{"compound": "tantalum disilicide", "space_group": "P6222, hexagonal", "system": "Y_{Ta}, rich limits set by the pure elements or spontaneous vacancies, ignoring other compounds", "method": "optB86b-vdW on r²SCAN geometries", "remark": "not checked against measurements", "Y impurity formation energy in the Ta-rich limit, referenced to bulk Y [eV]": 1.18, "Y impurity formation energy in the Si-rich limit, referenced to bulk Y [eV]": -0.18}
{"compound": "titanium disilicide", "space_group": "Fddd, orthorhombic", "system": "P_{i}, most stable site, P taken from P2 gas", "method": "PBEsol on rescaled r²SCAN geometries", "remark": "not checked against measurements; the lowest interstitial has a host atom off its site, which may take a high barrier to reach; in the undisturbed crystal it would dissolve less, bind to vacancies more strongly and perhaps move faster", "energy of solution ΔE_sol (ZPE not included) [eV]": 0.90, "ZPE-corrected solution energy (ZPE from r2SCAN) [eV]": 0.93}
{"compound": "Nb2N", "space_group": "P-31m", "system": "Bi on N's site, the lowest of the inequivalent sites", "method": "r²SCAN", "remark": "not checked against measurements", "defect formation energy of dissolved Bi, chemical potentials set by bulk Bi and N2 [eV]": 10.63}
{"compound": "gold dialuminide", "space_group": "Fm-3m, cubic", "system": "Cu_{Al}", "method": "RPBE on r²SCAN geometries", "remark": "not checked against measurements", "dissolution energy of Cu with elemental bulk Cu and Al as reference states [eV]": 0.76}
{"compound": "an extra Rh atom in amorphous SiBCN with 8% H", "system": "charge -1, Fermi level at mid-gap, mean over cells' lowest sites", "method": "PBEsol on r²SCAN geometries", "remark": "not checked against measurements; the glass is a bond-switching model; the guest binds to a flaw of the glass in some cells; the glass settled further in some cells", "formation energy in the Rh-rich limit (bulk Rh reference) [eV]": 0.29, "incorporation energy relative to an isolated Rh atom [eV]": -6.38}
{"compound": "hafnium diboride", "space_group": "P6/mmm, hexagonal", "system": "Fe_{Hf}, rich limits set by the pure elements or spontaneous vacancies, ignoring other compounds", "method": "RPBE on r²SCAN geometries", "remark": "not checked against measurements; may not be converged with the cell's size", "Fe impurity formation energy in the Hf-rich limit, referenced to bulk Fe [eV]": 3.61, "Fe impurity formation energy in the B-rich limit, referenced to bulk Fe [eV]": 0.68}
{"compound": "dipalladium silicide", "space_group": "P-62m, hexagonal", "system": "Na_{i}", "method": "r²SCAN", "remark": "not checked against measurements", "Na defect formation energy (reference: elemental bulk Na) [eV]": 1.04}
{"compound": "CaMgSi2O6 (amorphous)", "system": "one Ar atom, at one cell's lowest site, centred 2.84 Å from the nearest atom of the undisturbed glass, closest contact Ar to O 2.93 Å", "method": "r²SCAN on r²SCAN+rVV10 geometries", "remark": "not checked against measurements; a learned potential made the glass", "energy of solution from the gas phase (negative if energetically favourable) [eV]": 0.05}
{"compound": "ZrC", "space_group": "Fm-3m", "system": "Pd on Zr's site, rich limits set by the pure elements or spontaneous vacancies, ignoring other compounds", "method": "optB86b-vdW on r²SCAN geometries", "remark": "not checked against measurements", "Pd impurity formation energy in the Zr-rich limit, referenced to bulk Pd [eV]": 4.57, "Pd impurity formation energy in the C-rich limit, referenced to bulk Pd [eV]": 3.39}
{"compound": "niobium trialuminide", "space_group": "I4/mmm, tetragonal", "system": "B bound to the Nb vacancy, B next to 4 Al and 1 Nb, including the vacancy's formation, B taken from B2H6 with release of H2, removed Nb referred to the pure element", "method": "r²SCAN", "remark": "not checked against measurements; a site further from the vacancy may bind it more", "energy of solution ΔE_sol (ZPE not included) [eV]": 4.82, "heat of solution with zero-point correction [eV]": 4.47}
{"compound": "trimolybdenum silicide", "space_group": "Pm-3n, cubic", "system": "Li_{Mo}", "method": "RPBE on r²SCAN geometries", "remark": "not checked against measurements", "dissolution energy of Li with elemental bulk Li and Mo as reference states [eV]": 1.12}
{"compound": "titanium diboride", "space_group": "P6/mmm, hexagonal", "system": "Mn_{i}", "method": "RPBE on r²SCAN geometries", "remark": "not checked against measurements; may not be converged with the cell's size", "Mn defect formation energy (reference: elemental bulk Mn) [eV]": 8.19}
{"compound": "vanadium(IV) carbide", "space_group": "Fm-3m, cubic", "system": "O_{i}, most stable site, O takes a site of C and pushes that atom out, O next to 6 V and 1 C, host C displaced off the lattice sites, O taken from H2O with release of H2", "method": "RPBE on rescaled r²SCAN geometries", "remark": "not checked against measurements; run without spin, though r2SCAN would give the crystal moments", "energy of solution ΔE_sol (ZPE not included) [eV]": 2.92, "ZPE-corrected solution energy (ZPE from r2SCAN) [eV]": 2.69}
{"compound": "Al3Sc", "space_group": "Pm-3m", "system": "Br trapped at a vacancy of Al, Br next to 4 Sc and 8 Al, including the vacancy's formation, Br taken from Br2 gas, removed Al referred to the pure element", "method": "r²SCAN", "remark": "not checked against measurements", "energy of solution ΔE_sol (ZPE not included) [eV]": 2.08, "heat of solution with zero-point correction [eV]": 2.09}
{"compound": "interstitial La in amorphous WSi2", "system": "relaxed from the largest voids, mean over sites", "method": "r²SCAN", "remark": "not checked against measurements; a learned potential made the glass", "formation energy in the La-rich limit (bulk La reference) [eV]": -0.32}
{"compound": "tungsten monocarbide", "space_group": "P-6m2, hexagonal", "system": "Au_{C}, rich limits set by the pure elements or spontaneous vacancies, ignoring other compounds", "method": "optB86b-vdW on r²SCAN geometries", "remark": "not checked against measurements", "Au impurity formation energy in the W-rich limit, referenced to bulk Au [eV]": 9.18, "Au impurity formation energy in the C-rich limit, referenced to bulk Au [eV]": 9.67}
{"compound": "Ta4N5", "space_group": "I4/m, tetragonal", "system": "Be_{N}, the lowest of the inequivalent sites", "method": "PBEsol on r²SCAN geometries", "remark": "not checked against measurements", "defect formation energy of dissolved Be, chemical potentials set by bulk Be and N2 [eV]": 3.21}
{"compound": "interstitial Ir in amorphous GeSe2", "system": "charge 0, mean over cells' lowest sites", "method": "HSE06 on r²SCAN geometries", "remark": "not checked against measurements; a learned potential made the glass; the guest binds to a flaw of the glass in some cells", "incorporation energy relative to an isolated Ir atom [eV]": -7.19}
{"compound": "an extra Mg atom in amorphous Si4O5N2", "system": "charge 0, mean over cells' lowest sites", "method": "r²SCAN+rVV10 on r²SCAN geometries", "remark": "not checked against measurements; a learned potential made the glass", "formation energy in the Mg-rich limit (bulk Mg reference) [eV]": -0.77, "incorporation energy relative to an isolated Mg atom [eV]": -2.58}
{"compound": "an extra In atom in densified amorphous SiO2", "system": "charge +2, Fermi level at mid-gap, mean over cells' lowest sites", "method": "PBEsol on r²SCAN geometries", "remark": "not checked against measurements; the glass is a bond-switching model", "formation energy in the In-rich limit (bulk In reference) [eV]": 3.36, "incorporation energy relative to an isolated In atom [eV]": 0.64}
{"compound": "TiSi", "space_group": "Pnma", "system": "W on Si's site", "method": "RPBE on r²SCAN geometries", "remark": "not checked against measurements", "dissolution energy of W with elemental bulk W and Si as reference states [eV]": 3.10}
{"compound": "NiSi", "space_group": "Pnma", "system": "interstitial Br, most stable site, Br takes a site of Si and pushes that atom out, Br next to 6 Ni and 3 Si, one Si atom moved from its own site to a site of Ni, host Ni displaced off the lattice sites, Br taken from HBr with release of H2", "method": "r²SCAN+rVV10 on rescaled r²SCAN geometries", "remark": "not checked against measurements; the small cell strains the interstitial, raising its energy", "energy of solution ΔE_sol (ZPE not included) [eV]": 5.90, "ZPE-corrected solution energy (ZPE from r2SCAN) [eV]": 5.90}
{"compound": "interstitial B in amorphous Ru80P20", "system": "relaxed from the largest voids, mean over sites", "method": "r²SCAN", "remark": "not checked against measurements; a learned potential made the glass", "formation energy in the B-rich limit (bulk B reference) [eV]": -0.48}
{"compound": "divanadium nitride", "space_group": "P-31m, trigonal", "system": "Cd_{N}, the lowest of the inequivalent sites", "method": "PBEsol on r²SCAN geometries", "remark": "not checked against measurements", "defect formation energy of dissolved Cd, chemical potentials set by bulk Cd and N2 [eV]": 9.74}